Computed values

amorphous InGaZnO4 (a-InGaZnO4), Ga atom (with a share of the trapped electrons; neighbours O at 1.85, 1.86 and 1.93 Å; nearest metal Zn at 2.55 Å; 3.03 Å from the defect) at interstitial H (charge -1; as a hydroxyl; nearest metals Zn at 2.5 Å, Zn at 2.5 Å, Ga at 2.7 Å, In at 2.9 Å and Ga at 3.0 Å) by r²SCAN (remark: not checked against measurements; a learned potential made the glass; it may ionize in a larger cell; metals trap two of the electrons, and in HSE06 such forms are almost never as stable as charge +1; without the cell's charged background, about 0.2 eV higher per unit of positive charge; with the core hole its sign may differ) => initial-state contribution to the Ga 1s binding energy shift from the average over Ga atoms in the defect-free film -0.48 eV, initial-state chemical shift of the Ga 1s XPS binding energy from the same atom's defect-free value -0.07 eV